bond scission of adsorbed CH3CH2CHCH2 that gives CH3CHCHCH2* and H* on iridium (100) by r2SCAN+rVV10//rev-vdW-DF2 (remark: not checked against measurements) => energy of reaction with all species adsorbed separately -0.77 eV
Si0.5Ge0.5(100)-(2×1):H (one H per dimer atom), etch step F2(g) → F (on a further Ge and a further Si) + F (on the site's own Si), with the surface's Ge-Si parted (the first reaction of F2 near the Si-Ge dimer bond of (*GeH)(*Si)2SiH), at a site with one Si that starts bonded to H at 1.49, Si at 2.35, Si at 2.36 and Ge at 2.46 Å, 1.22 nm² cell by RPBE//r2SCAN+rVV10 (remark: not checked against measurements; one random arrangement of the alloy) => relative energy of the product (separated reactants = 0) -5.14 eV
the reaction Ta((CH3)3CN)* → Ta* + (CH3)3CN* on Al-terminated Al3Ta(110) precovered with 17.2 Al per nm², 1.4 nm² cell by optB88-vdW//rev-vdW-DF2 (remark: this method puts whole depositions too far uphill; the surface itself rearranges; the layer rearranges into a higher form than its reference, and a lower one may exist; an adsorbed state may be short-lived) => energy of reaction with all species adsorbed separately 0.41 eV
bond scission of adsorbed CHCHCCHCHCHO that gives CHCHCCHCHCO* and H* on rhodium (100) by rev-vdW-DF2 (remark: not checked against measurements) => energy of reaction with all species adsorbed separately -0.43 eV
the reaction HCN* → CH* + N* on Al/Cu-terminated θ-CuAl2(101) by rev-vdW-DF2 (remark: not checked against measurements; the surface itself rearranges) => energy of reaction with all species adsorbed separately -0.51 eV
(0001)-oriented α-quartz (SiO2) with surface fluorine at an areal density of 9.7 atoms/nm², etch step (*O)SiF3 + *Si-F → *O-*Si + SiF4(g) (SiF4 leaving, with a neighbour's F; once the site has reacted with 1 HF), 1.44 nm² slab model by HSE06-D3(BJ)//r2SCAN+rVV10 with a ωB97M-V cluster correction (remark: r2SCAN+rVV10 missed its lab check on desorption) => energy of reaction to form the isolated products 2.67 eV
a-SiO_x with x = 1.75 (simulation cell: Si40O70), reaction Si-O + HCl → Si-Cl + H-O of one molecule with one Si-O bond, average of 3 typical bonds by PBE0-D3(BJ) on r2SCAN+rVV10 geometries (remark: the same calculation in r2SCAN+rVV10 missed its lab check on reaction energies; the glass is a bond-switching model) => E(product) − E(empty glass) − E(free molecule) 1.04 eV
Si2H6* → SiH3SiH2* + H* on Ni/Si-terminated NiSi(111) with 1.9 Me-amd per nm², 1.54 nm² cell, Me-amd: N,N'-dimethylacetamidinate by optB88-vdW//rev-vdW-DF2 (remark: not checked against measurements; an adsorbed state may be short-lived; the layer rearranges into a higher form than its reference, and a lower one may exist; the search may have missed a lower arrangement of the layer) => energy of reaction with all species adsorbed separately -1.07 eV
hydroxylated HfO2(-111) of the monoclinic phase, with 2.3 terminal and 2.3 bridging OH groups per nm², reaction OH* + H2O2 → OOH* + H2O (surface group's replacement), lateral cell size 1.31 nm² by RPBE//r2SCAN+rVV10 (remark: not checked against measurements; the reference surface relaxed to a lower form; the surface rearranged as it relaxed) => reaction energy with reactants and products at infinite separation 0.13 eV, energy of reaction ΔEr at the most favourable site studied (reactants and products both separated) -0.09 eV, energy of reaction with all products still adsorbed, relative to the isolated reactants -0.41 eV, volatile by-product desorption energy 0.54 eV
reaction Hf(CH3O)(MeCp)2(CH3)* → Hf(CH3O)(MeCp)2(CH2)* + H* on Hf/N-terminated HfN(100) by r2SCAN+rVV10//rev-vdW-DF2 (remark: this method puts whole depositions too far uphill) => energy of reaction with all species adsorbed separately -0.13 eV
otherwise adsorbate-free GaP(110), reaction CH3* → CH2* + H* (decomposition of an adsorbed fragment; the group's H moves to a surface P atom that is three or more bonds from its site, and its C atom bonds to a surface Ga atom that is two bonds from its site) at two bonded surface atoms (Ga-CH3 and P-H), lateral cell size 1.25 nm² by HSE06-D3(BJ)//r2SCAN+rVV10 (remark: not checked against measurements) => energy change of the reaction 2.23 eV, reaction energy (to the product, at the best site found) 1.32 eV
the reaction CH2CHCH* → C2H2* + CH2* on Al-terminated Ni2Al3(10-11) by r2SCAN+rVV10//rev-vdW-DF2 (remark: not checked against measurements) => energy of reaction with all species adsorbed separately -0.36 eV